Computed values

Task: estimate the r2SCAN ΔSCF on r2SCAN+rVV10 geometries result for a surface Si atom (bonded to H and 3 Si, and to Cu of the adsorbate; level with the adsorbate-free surface's top heavy atom) beside the adsorbed product of the step Si-H* + Cu(hfac)2 → Si-Cu(hfac)* + Hhfac on H-covered Si(100)-p(2×1) with all dimers doubly occupied (one H per dimer Si) (coverage 0.85 × 10¹⁴ cm⁻²) (remark: its lab check passed, but had no case like this; the product may have lower forms).
Answer: Si 2p3/2 binding energy (referenced to the vacuum level of the adsorbate-free surface, calibrated to one measured line) 104.20 eV, Si 2p3/2 core-level shift with respect to the substrate line 0.35 eV, initial-state contribution to the Si 2p3/2 core-level shift relative to the substrate peak 0.14 eV and final-state component of the Si 2p3/2 CLS (referenced to the substrate line) 0.21 eV

Task: estimate the HSE06 ΔSCF on r2SCAN+rVV10 geometries result for a surface Si atom (bonded to 3 N, and to Br of the adsorbate; 0.2 Å above the adsorbate-free surface's top heavy atom) beside intact adsorbed HBr on bare β-Si3N4(10-10) (coverage 0.76 per nm²) (remark: its lab check passed, but had no case like this; at best metastable, as a reacted form is lower).
Answer: Si 2p3/2 binding energy (referenced to the vacuum level of the adsorbate-free surface, calibrated to one measured line) 108.41 eV and Si 2p3/2 core-level shift with respect to the substrate line 0.97 eV